Calculated properties

formula  system  theory  length of the new Zr-O bond in the product [Å]
hydroxylated monoclinic ZrO2(-111) surface with a bridging OH density of 4.5 nm⁻²  reaction O-Zr(NEtMe)3* + OH → O-Zr(NEtMe)2(OH)* + NEtMe (ligand's substitution by a radical; following O-H* + Zr(NEtMe)4 → O-Zr(NEtMe)3* + HNEtMe; the grafted Zr is bonded to two O of the surface), in-plane supercell area 1.33 nm²  r2SCAN+rVV10  2.10